Calculated properties

O vacancy occupied by a single H atom in amorphous In-Ga-Zn-O (In:Ga:Zn = 1:3:6), q = -1, H–In = 1.73 Å, H–Zn = 2.00 Å, nearest O at 2.29 Å from H / r²SCAN (remark: a learned potential made the glass; this method's wavenumbers just missed their lab check) / highest harmonic wavenumber of H: 1758 1/cm / QB(H): -0.37 e
a-InGaZnO₄ (low density, 4.75 g/cc), In atom (bonded to 5 O at 2.08 to 2.13 Å), pristine, quenched model 7 / LAK on r2SCAN geometries (remark: such values missed their lab check, which had only other elements; a learned potential made the glass) / ¹¹⁵In quadrupolar coupling constant C_Q: 131 MHz
a-MoO₃ vs. a-SiO₂ substrate pair (the former modeling Mo native oxide with 4.1 OH/nm², the latter with 4.1 OH/nm²), initial uptake of HfCl4 after the inhibitor 3-hexyne (100 Pa; a layer with a one-molecule gap in each cell wherever it stays), gas-phase precursor at a pressure of 10 Pa / transition-state theory on rev-vdW-DF2//r2SCAN+rVV10 (no better than guessing on published processes) (remark: this method missed its lab check on sticking probabilities; first steps on ideal surfaces, not a film's selectivity; one patch of a glass that a learned potential made; the slab has a lower form; this approach missed its lab check on selectivity; uptake on oxidised Mo is rough) / log10 of the uptake rate on oxidised Mo over that on SiO₂ at 150 °C: -0.1 / log10 of the uptake rate on oxidised Mo over that on SiO₂ at 250 °C: 0.0 / log10 of the uptake rate on oxidised Mo over that on SiO₂ at 350 °C: 0.2
amorphous indium zinc oxide with an atomic In:Zn ratio of 1:2, O atom (bonded to 3 Zn; 3.24 Å from the defect) at an O vacancy holding two H (charge +2; as one H on metal and a hydroxyl; the missing O was bonded to 2 In and 2 Zn; nearest metals Zn at 2.0 Å, In at 2.1 Å, In at 2.6 Å, Zn at 3.0 Å and Zn at 3.0 Å) / r²SCAN (remark: not checked against measurements; a learned potential made the glass; without the cell's charged background, about 0.2 eV higher per unit of positive charge; with the core hole its sign may differ) / initial-state ΔBE(O 1s) vs. the O mean in the defect-free film: -0.61 eV / O 1s BE shift (initial state only, same atom, defective minus pristine): -0.02 eV
trifluoroacetylacetone (enol) adsorbed on bare TiN(100), adsorbed as the whole molecule, 0.86 per square nanometre / rev-vdW-DF2 (remark: at best metastable, as a reacted form is lower in r2SCAN+rVV10) / shortest bond from adsorbate O to surface Ti: 2.01 angstrom
gaseous Ir(C5Me5)(C2H4), name: (ethylene)(pentamethylcyclopentadienyl)iridium / ωB97M-V//ωB97X-D3(BJ) (remark: not checked against measurements) / ionization energy without geometry relaxation: 6.59 eV / AIE: 6.15 eV / E(neutral) − E(anion) with both at the neutral equilibrium geometry: 0.29 eV / EA_ad: 0.65 eV / E(neutral) − E(anion) at the anion's equilibrium geometry: 0.81 eV
single substitutional W impurity in the surface plane of Rh(110) / rev-vdW-DF2 (remark: this method missed its lab check on pure metals) / substitution energy E_sub (W on the Rh site, elemental solid reference states): -0.42 eV / ΔE_seg (this site minus the equivalent site at 5.2 Å depth): 0.68 eV
In-Ga-Zn oxide (amorphous, 3:2:1 metal atomic ratio), Ga atom (bonded to 5 O; 2.35 Å from the defect) at interstitial H (charge -1; as a hydroxyl; nearest metals Ga at 2.3 Å, Zn at 2.5 Å, Ga at 2.6 Å, In at 2.8 Å and In at 2.8 Å) / r²SCAN (remark: such values missed their lab check; a learned potential made the glass; metals trap two of the electrons, and in HSE06 such forms are almost never as stable as charge +1; includes a lasting rearrangement of the glass) / quadrupole interaction constant C_Q of the ⁷¹Ga nucleus: -4.6 MHz / asymmetry ηQ of the quadrupole coupling tensor: 0.45
In-Ga-Zn oxide (amorphous, 1:1:4 metal atomic ratio), O atom (bonded to 2 In and 2 Zn; 3.06 Å from the defect) at an O vacancy (charge +2; the missing O was bonded to 1 In and 3 Zn; nearest metals In at 1.6 Å, Zn at 2.5 Å, Zn at 2.5 Å, Zn at 2.7 Å and Ga at 3.0 Å) / LAK on r2SCAN geometries (remark: such values missed their lab check; a learned potential made the glass) / electric quadrupole coupling constant C_Q of the O-17 nucleus: -2.67 MHz
gaseous B(PH3), name: (phosphine)boron / B2GP-PLYP-D3(BJ)//ωB97X-D3(BJ) (remark: not checked against measurements; a ground state's spin is unsure) / ionization energy without geometry relaxation: 7.05 eV / AIE: 6.79 eV / E(neutral) − E(anion) with both at the neutral equilibrium geometry: 0.35 eV / EA_ad: 0.70 eV
ReAl₁₂ [Im3̄] / r²SCAN / unit-cell edge length a: 7.486 angstrom [lab value: a = 7.528 Å (cubic)]
amorphous SiO2 with 4.1 OH per nm², band of the O-H stretch of weakly hydrogen-bonded OH bonded to Si (one mode per cell), 1.5 nm² cell / HSE06-D3(BJ) (remark: one small patch, and a learned potential made the glass) / average length of the bonds undergoing the stretching vibration: 0.961 angstrom
Cl diffusion along the coincidence interface of Mo(110) with Ti-terminated TiN(111), surface cell ratio 14:13, misorientation 0.8°, ε1 = 0.2% and ε2 = -2.7% in TiN / RPBE (remark: the same calculation in r2SCAN missed its lab check; an idealized interface) / E_seg relative to the most stable bulk Mo site (negative = bound): -1.38 eV
an isolated pair of neutral N and Au atoms, lowest electronic state found, head-on collision, by centre-of-mass energy / scalar-relativistic r2SCAN (remark: not checked against measurements) / r_min at 1000 eV: 0.4749 angstrom / r_min at 3000 eV: 0.3186 angstrom
CuAl₂ [I4/mcm], O interstitial (Oᵢ), at 1 bar O₂, assuming no compound formation / r2SCAN+rVV10 on rescaled r2SCAN geometries (remark: not checked against measurements; beyond the dilute limit, so only a formal value) / log10 of the oxygen solubility (atoms per host atom) at 100 °C: 50.3 / log10 of the oxygen solubility (atoms per host atom) at 400 °C: 25.6 / log10 of the oxygen solubility (atoms per host atom) at 800 °C: 14.2
gas-phase reaction IrF6 → IrF5 + F / a collision-limit estimate on CCSD(T)//PBE0-D3(BJ) with Lindemann falloff (remark: not checked against measurements) / upper bound on the rate constant as log10(k/s⁻¹), 300 °C, 100 Pa N₂: -8.0
gaseous ZrCp, name: (cyclopentadienyl)zirconium / ωB97M-V//ωB97X-D3(BJ) (remark: the doublet is spin-contaminated, so the true gap may differ much; a ground state's spin is unsure) / electronic energy of the doublet relative to the quartet: 0.07 eV
In-Ga-Zn oxide (amorphous, 1:2:1 metal atomic ratio), In atom (bonded to 6 O; 3.04 Å from the defect) at interstitial H (charge -1; as a hydroxyl; nearest metals In at 2.5 Å, In at 2.6 Å, In at 2.6 Å, Ga at 2.9 Å and In at 3.0 Å) / HSE06 on r2SCAN geometries (remark: such values missed their lab check, which had only other elements; a learned potential made the glass; it may ionize in a larger cell; metals trap two of the electrons, and in HSE06 such forms are almost never as stable as charge +1; includes a lasting rearrangement of the glass) / ¹¹⁵In quadrupolar coupling constant C_Q: 106 MHz
bare Cu(111) surface, reaction Si(nBu)(OH)3 → Si(nBu)(OH)2* + OH* (Si(nBu)(OH)3 = butyltrihydroxysilane), 0.88 nm² supercell / r2SCAN+rVV10 (remark: not checked against measurements) / reaction energy from the separated reactants to the adsorbed products, with the surface annealed: -0.32 eV
m-ZrO₂ (1̄01) slab in vacuum (P21/c, 16 cation layers), no adsorbates / r2SCAN+rVV10 (remark: not checked against measurements) / effective coordination number (ECN) in cation layer 7 from the surface, top and bottom averaged: 6.7 / effective coordination number (ECN) in cation layer 8 from the surface, top and bottom averaged: 6.7
Ni(TMEDA)Cl₂* conversion to Ni(TMEDA)Cl* by reaction with AlI₃* (by-product AlClI₃*) on the Al/Ni-terminated NiAl(110) slab, tmeda: tetramethylethylenediamine / rev-vdW-DF2 (remark: this method puts whole depositions too far uphill; an adsorbate has partly split) / ΔrE for separately adsorbed species: -1.44 eV
tetragonal (P4mm) BaTiO₃(001) sandwiched between short-circuited Pd(001) electrodes, 16 cation planes thick, ending in TiO2 below and BaO above, fcc Pd strained to fit the film, abrupt single-domain model, polarized toward the top interface / RPBE on r2SCAN+rVV10 geometries (remark: not checked against measurements) / out-of-plane electric field E_film (negative if opposed to the polarization P): 0.5 MV/cm
amorphous Ga-Zn oxide (Ga:Zn = 1:1), Zn atom (with a share of the trapped electrons; neighbours O at 1.92 and 1.93 Å; nearest metal Zn at 2.44 Å; 4.16 Å from the defect) at interstitial H (charge -1; as a hydroxyl; nearest metals Ga at 2.4 Å, Zn at 2.4 Å, Zn at 2.7 Å, Zn at 3.1 Å and Zn at 3.2 Å) / r²SCAN (remark: not checked against measurements; a learned potential made the glass; metals trap two of the electrons, and in HSE06 such forms are almost never as stable as charge +1; includes a lasting rearrangement of the glass; without the cell's charged background, about 0.2 eV higher per unit of positive charge; with the core hole its sign may differ) / initial-state ΔBE(Zn 1s) vs. the Zn mean in the defect-free film: 1.16 eV / Zn 1s BE shift (initial state only, same atom, defective minus pristine): 0.46 eV
the gas-phase reaction Al(NH2)3 → Al(NH2)2 + NH2 / CCSD(T)//PBE0-D3(BJ) (remark: not checked against measurements; a structure keeps a stray imaginary mode) / bond dissociation enthalpy at 298 K: 446.6 kJ mol⁻¹
bulk solid LaF₃ [P-3c1], etch reaction LaF3(s) + 3 HCl(g) → LaCl3(g) + 3 HF(g) / r2SCAN+rVV10 / ΔE_overall per atom removed: 4.72 eV
β-Si₃N₄(0001) substrate with 6.0 OH sites/nm² and 6.0 NH sites/nm², ordered monolayer of the silanetriol C6H8O3Si (O-H* + R-Si(OH)3 → O-Si(OH)2R* + H2O, R = phenyl), grafting density 4 molecules/nm², 2 per simulation cell / rev-vdW-DF2 (remark: this kind of calculation missed its lab check; such changes were mostly too negative; the silanes aren't cross-linked) / work function shift ΔΦ on coating (vacuum-level step, excluding band bending): -2.53 eV
second transition state in the aqueous cleavage of the B-O bond of B(OH)2-OSi(OH)3 (a cluster model of borosilicate glass) by OH⁻, 3 further explicit waters, etchant at 1 mol/L, associative path; at this point: B-O breaks / B3LYP-D4/C-PCM / length of the B–O bond to the leaving group: 2.107 angstrom / absolute value of the imaginary frequency: 202 1/cm
bare Si(100), with buckled dimers (p(2×2)), surface Si atom (bonded to 3 Si, and to O of the adsorbate; 0.4 Å below the adsorbate-free surface's top heavy atom) beside reacted W(CO)6 (split into C5O5W (on Si) and CO (on Si)), coverage 0.85 per nm² / HSE06 ΔSCF on r2SCAN+rVV10 geometries (remark: its lab check passed, but had no case like this; other products may be lower) / Si 2p3/2 binding energy (referenced to the vacuum level of the adsorbate-free surface, calibrated to one measured line): 105.31 eV / ΔBE(Si 2p3/2) vs. the substrate peak: 1.02 eV
gaseous Rh(PF3)3⁺, singlet, cation of: tris(trifluorophosphine)rhodium / ωB97X-D3(BJ) / net Hirshfeld charge on the Rh atom: 0.17 e / least positive Hirshfeld charge on one trifluorophosphine ligand: 0.26 e / most positive Hirshfeld charge on one trifluorophosphine ligand: 0.28 e
amorphous HfO2 with 6.7 OH per nm², MoO2Cl2 adsorbed on a full inhibitor layer of acetylacetone (enol) (bound by Hacac + OH* → C5H7O2* + H2O; 3.3 per nm²), less one molecule per cell,, 1.19 nm² cell / r2SCAN+rVV10 (remark: not checked against measurements; includes a rearrangement of the surface; one patch of a glass that a learned potential made) / adsorption energy for molecular (undissociated) adsorption, negative if favorable: -1.27 eV
oxygen vacancy (V_O) close to the interface between amorphous SiO₂ and amorphous InGaZnO₄, 3.3 Å deep in a-InGaZnO₄, measured from interface 1 / HISS (remark: one site in one model; shallow levels aren't counted; includes a wider rearrangement of the stack; a lower structure may be missing) / thermodynamically stable charge state with EF at the valence band maximum of amorphous InGaZnO₄: 2 e / equilibrium charge state at EF = EC in a-InGaZnO₄: 0.00 e
SiF₃CH₃ surface species on a TaSi₂(101̄2) slab with silicon termination / rev-vdW-DF2 (remark: this method missed its lab check) / binding energy to the surface (negative if bound): -0.31 eV / formation energy relative to CH₄(g), SiH₄(g), HF(g) and H₂(g): -4.18 eV